First-principles data

PBE0-D3(BJ) on r²SCAN+rVV10 geometries run on hydrogenated amorphous silicon, with 10% H (modelled as H12Si108), reaction Si-Si + H2S → Si-SH + H-Si of one molecule with one Si-Si bond, at one 2.41 Å bond picked as typical, with the attacked Si bonded to 4 Si, and the leaving Si to 4 Si at angles of 90°, 107° and 118° to the bond (remark: barely checked against measurements; a learned potential made the glass; some cells of the glass have a lower form; probably about 0.2 eV too low, to judge by coupled cluster on molecules) finished: reaction barrier measured from the free molecule and the empty glass = 1.32 eV